r2SCAN+rVV10 shifted to the HSE06 gap gives cesium tellurite (space group P321) a direct-transition absorption onset at α = 1 × 10⁴ cm⁻¹ of 4.86 eV, a calculated excess of the optical onset over the energy gap of 0.17 eV, a direct-transition absorption onset at α = 10 × 10⁴ cm⁻¹ of 4.90 eV, an α_dir(589 nm) of 0.00 per μm and an ideal solar cell efficiency for a 0.5 μm thick absorber with direct absorption only of 0.0 %. r2SCAN+rVV10 shifted to the HSE06 gap predicts that HoI6InTl2 (space group R3) (remark: 4f levels left out) has a direct-transition absorption onset at α = 1 × 10⁴ cm⁻¹ of 3.28 eV, a calculated excess of the optical onset over the energy gap of 0.15 eV, a direct-transition absorption onset at α = 10 × 10⁴ cm⁻¹ of 3.39 eV, an α_dir(589 nm) of 0.00 per μm and an ideal solar cell efficiency for a 0.5 μm thick absorber with direct absorption only of 2.3 %. r2SCAN shifted to the HSE06 gap predicts that C2La2N4O (space group C2/c) has a direct-transition absorption onset at α = 1 × 10⁴ cm⁻¹ of 4.77 eV, a calculated excess of the optical onset over the energy gap of 0.23 eV, a direct-transition absorption onset at α = 10 × 10⁴ cm⁻¹ of 5.09 eV, an α_dir(589 nm) of 0.00 per μm and an ideal solar cell efficiency for a 0.5 μm thick absorber with direct absorption only of 0.0 %. r2SCAN shifted to the HSE06 gap gives B2CaO6Te (space group R-3) a direct-transition absorption onset at α = 1 × 10⁴ cm⁻¹ of 4.17 eV, a calculated excess of the optical onset over the energy gap of 0.01 eV, a direct-transition absorption onset at α = 10 × 10⁴ cm⁻¹ of 4.26 eV, an α_dir(589 nm) of 0.00 per μm and an ideal solar cell efficiency for a 0.5 μm thick absorber with direct absorption only of 0.0 %. r2SCAN+rVV10 shifted to the HSE06 gap predicts that C8H12N6O4 (space group P21/c) has a direct-transition absorption onset at α = 1 × 10⁴ cm⁻¹ of 6.54 eV, a calculated excess of the optical onset over the energy gap of 0.06 eV, a direct-transition absorption onset at α = 10 × 10⁴ cm⁻¹ of 6.76 eV, an α_dir(589 nm) of 0.00 per μm and an ideal solar cell efficiency for a 0.5 μm thick absorber with direct absorption only of 0.0 %. r2SCAN shifted to the HSE06 gap gives F6HgK2Pb (space group P4mm) a direct-transition absorption onset at α = 1 × 10⁴ cm⁻¹ of 4.38 eV, a calculated excess of the optical onset over the energy gap of 1.35 eV, a direct-transition absorption onset at α = 10 × 10⁴ cm⁻¹ of 4.47 eV, an α_dir(589 nm) of 0.00 per μm and an ideal solar cell efficiency for a 0.5 μm thick absorber with direct absorption only of 0.0 %. r2SCAN shifted to the HSE06 gap predicts that B2BaHfO6 (space group R-3c) has a direct-transition absorption onset at α = 1 × 10⁴ cm⁻¹ of 7.15 eV, a calculated excess of the optical onset over the energy gap of 0.55 eV, a direct-transition absorption onset at α = 10 × 10⁴ cm⁻¹ of 7.35 eV, an α_dir(589 nm) of 0.00 per μm and an ideal solar cell efficiency for a 0.5 μm thick absorber with direct absorption only of 0.0 %. r2SCAN+rVV10 shifted to the HSE06 gap predicts that Br6KLiZn2 (space group C2/c) has a direct-transition absorption onset at α = 1 × 10⁴ cm⁻¹ of 4.72 eV, a calculated excess of the optical onset over the energy gap of 0.05 eV, a direct-transition absorption onset at α = 10 × 10⁴ cm⁻¹ of 5.38 eV, an α_dir(589 nm) of 0.00 per μm and an ideal solar cell efficiency for a 0.5 μm thick absorber with direct absorption only of 0.0 %. r2SCAN+rVV10 shifted to the HSE06 gap gives C10H15N3OS (space group P-1) a direct-transition absorption onset at α = 1 × 10⁴ cm⁻¹ of 4.20 eV, a calculated excess of the optical onset over the energy gap of 0.09 eV, a direct-transition absorption onset at α = 10 × 10⁴ cm⁻¹ of 4.34 eV, an α_dir(589 nm) of 0.00 per μm and an ideal solar cell efficiency for a 0.5 μm thick absorber with direct absorption only of 0.0 %. r2SCAN+rVV10 shifted to the HSE06 gap gives gallium triiodide (space group P21/c) a direct-transition absorption onset at α = 1 × 10⁴ cm⁻¹ of 3.20 eV, a calculated excess of the optical onset over the energy gap of 0.10 eV, a direct-transition absorption onset at α = 10 × 10⁴ cm⁻¹ of 3.52 eV, an α_dir(589 nm) of 0.00 per μm and an ideal solar cell efficiency for a 0.5 μm thick absorber with direct absorption only of 2.8 %. r2SCAN+rVV10 shifted to the HSE06 gap predicts that B2H14N2Ra (space group Pnc2) has a direct-transition absorption onset at α = 1 × 10⁴ cm⁻¹ of 6.94 eV, a calculated excess of the optical onset over the energy gap of 0.05 eV, a direct-transition absorption onset at α = 10 × 10⁴ cm⁻¹ of 7.83 eV, an α_dir(589 nm) of 0.00 per μm and an ideal solar cell efficiency for a 0.5 μm thick absorber with direct absorption only of 0.0 %. r2SCAN+rVV10 shifted to the HSE06 gap predicts that C3HO6Tb (space group Pnma) (remark: 4f levels left out) has a direct-transition absorption onset at α = 1 × 10⁴ cm⁻¹ of 5.13 eV, a calculated excess of the optical onset over the energy gap of 0.14 eV, a direct-transition absorption onset at α = 10 × 10⁴ cm⁻¹ of 6.04 eV, an α_dir(589 nm) of 0.00 per μm and an ideal solar cell efficiency for a 0.5 μm thick absorber with direct absorption only of 0.0 %. r2SCAN+U shifted to the HSE06 gap gives natisite-type lithium vanadyl silicate a direct-transition absorption onset at α = 1 × 10⁴ cm⁻¹ of 4.12 eV, a calculated excess of the optical onset over the energy gap of 0.14 eV, a direct-transition absorption onset at α = 10 × 10⁴ cm⁻¹ of 6.70 eV, an α_dir(589 nm) of 0.00 per μm and an ideal solar cell efficiency for a 0.5 μm thick absorber with direct absorption only of 0.0 %. r2SCAN shifted to the HSE06 gap predicts that CsRb2PuF6 (space group P21/c) has a direct-transition absorption onset at α = 1 × 10⁴ cm⁻¹ of 5.46 eV, a calculated excess of the optical onset over the energy gap of 2.17 eV, a direct-transition absorption onset at α = 10 × 10⁴ cm⁻¹ of 9.44 eV, an α_dir(589 nm) of 0.00 per μm and an ideal solar cell efficiency for a 0.5 μm thick absorber with direct absorption only of 0.1 %. r2SCAN shifted to the HSE06 gap gives CaMg2O6Te (space group R3) a direct-transition absorption onset at α = 1 × 10⁴ cm⁻¹ of 5.30 eV, a calculated excess of the optical onset over the energy gap of 0.31 eV, a direct-transition absorption onset at α = 10 × 10⁴ cm⁻¹ of 5.79 eV, an α_dir(589 nm) of 0.00 per μm and an ideal solar cell efficiency for a 0.5 μm thick absorber with direct absorption only of 0.0 %. r2SCAN shifted to the HSE06 gap gives CuK6O8Si2 (space group P-1) a direct-transition absorption onset at α = 1 × 10⁴ cm⁻¹ of 3.81 eV, a calculated excess of the optical onset over the energy gap of 0.01 eV, a direct-transition absorption onset at α = 10 × 10⁴ cm⁻¹ of 3.81 eV, an α_dir(589 nm) of 0.00 per μm and an ideal solar cell efficiency for a 0.5 μm thick absorber with direct absorption only of 0.1 %.